First-principles data

crystal, symmetry, theory, magnetic moment [Bohr magnetons per atom]
WReS4, P-6m2, r²SCAN, 0.15
Sr2CaMn3O6, Fmmm, r²SCAN, 0.00